With r²SCAN ΔSCF on r²SCAN+rVV10 geometries, we obtain for an In atom (bonded to 3 C, and to O of the surface) of intact adsorbed InMe3 on hydroxylated α-Al2O3(0001), with 15.3 bridging OH per nm² (coverage 0.73 per nm²) (remark: its lab check passed, but had no case like this; its calibration, in a metal, may not carry over) an In 3d5/2 core-electron binding energy (CEBE) from the adsorbate-free substrate's vacuum level on a scale anchored to one measured line of 448.46 eV. Calculations on a surface In atom (bonded to 4 O, and to I of the adsorbate; 1.1 Å below the adsorbate-free surface's top heavy atom) beside intact adsorbed SiH2I2 on bare amorphous InGaZnO4 (coverage 0.86 per nm²) with PBEsol ΔSCF on r²SCAN+rVV10 geometries (remark: its lab check passed, but had no case like this; one small patch, and a learned potential made the glass; its calibration, in a metal, may not carry over; at best metastable, as a reacted form is lower) yield an In 3d5/2 core-electron binding energy (CEBE) from the adsorbate-free substrate's vacuum level on a scale anchored to one measured line of 449.89 eV. With PBEsol ΔSCF on r²SCAN+rVV10 geometries, we obtain for an In atom (bonded to 3 C, and to N of the surface) of intact adsorbed InMe3 on Si(100)-(2×1):H,NH₂ with one of each on every dimer and all NH₂ along the same edge of the row (adsorbed at an areal density of 0.85/nm²) (remark: its lab check passed, but had no case like this; its calibration, in a metal, may not carry over) an In 3d5/2 core-electron binding energy (CEBE) from the adsorbate-free substrate's vacuum level on a scale anchored to one measured line of 447.79 eV. Calculations on a surface In atom (bonded to 5 O, and to Cl of the adsorbate; 1.2 Å below the adsorbate-free surface's top heavy atom) beside the adsorbed product of the step MoO2Cl2 → MoO2Cl* + Cl* on adsorbate-free In₂O₃(111) in the bixbyite structure (adsorbed at an areal density of 0.56/nm²) with PBEsol ΔSCF on r²SCAN+rVV10 geometries (remark: its lab check passed, but had no case like this; its calibration, in a metal, may not carry over; the product may have lower forms) yield an In 3d5/2 core-electron binding energy (CEBE) from the adsorbate-free substrate's vacuum level on a scale anchored to one measured line of 449.63 eV.